[vdW-DF3-opt2] As2Ga4Se3Si2Te (P3m1): volume per atom = 25.0 A^3/atom
[r²SCAN+U] NiB4O7 (F-43m), (110) surface: surface energy per unit area = 0.82 J m⁻²
[DFT-r2SCAN] MgGa2S4 (R-3m): computed Kane energy E_P of the lowest direct interband transition = 0.62 eV
[DFT-HSE06] InGa7N8 (P3m1): volume per atom = 11.9 A^3/atom
[phonons alone in PBEsol, with the spins held in order, at 300 K] CoFe2V (F-43m): phonon-limited electrical resistivity at 300 K = 42.46 μΩ-cm, electron mean free path due to electron-phonon scattering at 300 K = 2.4 nm
[DFT-r2SCAN] AgCd3 (I4/mmm): density ρ = 9.30 g/cm³, decomposition energy (negative if stable) = 37 meV atom⁻¹, cohesive energy E_c = 1.53 eV/atom, DOS at E_F = 0.32 per eV per atom
[DFT-HSE06] beryllium iodide (BeI2) (Fdd2), temperature: 300: lattice thermal cond. κ_latt ∥ c (T = 300 K, HSE06, Boltzmann eq.) = 0.29 W/mK
[DFT-HSE06] As4CoOs2P2 (P-1): computed minimum direct energy gap = 1.36 eV